Computed values

| Formula | Symmetry | System | Theory | d(In–As) of the most stretched bond at shear strain γ = 0% [angstrom] | d(In–As) of the most stretched bond at shear strain γ = 1.4% [angstrom] | d(In–As) of the most stretched bond at shear strain γ = 3.5% [angstrom] | d(In–As) of the most stretched bond at shear strain γ = 7% [angstrom] | d(In–As) of the most stretched bond at shear strain γ = 10.5% [angstrom] | d(In–As) of the most stretched bond at shear strain γ = 14% [angstrom] |
|---|---|---|---|---|---|---|---|---|---|
| InAs | #216 | in shear on (110) along [001], other stresses relaxed | r2SCAN meta-GGA | 2.646 | 2.652 | 2.662 | 2.680 | 2.700 | 2.723 |